With binary-encounter-Bethe (BEB) theory on G0W0 levels//ωB97X-D3(BJ), we obtain for gaseous PdF3 (name: palladium trifluoride) (remark: not checked against measurements) an electron-impact TICS at 15 eV of 0.248 Å², an electron-impact TICS at 20 eV of 1.72 Å², an electron-impact TICS at 30 eV of 4.36 Å², an electron-impact TICS at 50 eV of 7.06 Å², an electron-impact TICS at 70 eV of 8.16 Å² and an electron-impact TICS at 100 eV of 8.66 Å². Calculations on gaseous BH2F (name: fluoroborane) with binary-encounter-Bethe (BEB) theory on G0W0 levels//ωB97X-D3(BJ) (remark: not checked against measurements) yield an electron-impact TICS at 15 eV of 0.134 Å², an electron-impact TICS at 20 eV of 0.696 Å², an electron-impact TICS at 30 eV of 1.92 Å², an electron-impact TICS at 50 eV of 3.06 Å², an electron-impact TICS at 70 eV of 3.46 Å² and an electron-impact TICS at 100 eV of 3.55 Å².